LaScO3 (space group C2/m) | LDA | mean distance from Sc to its 7 nearest neighbours 2.293 Å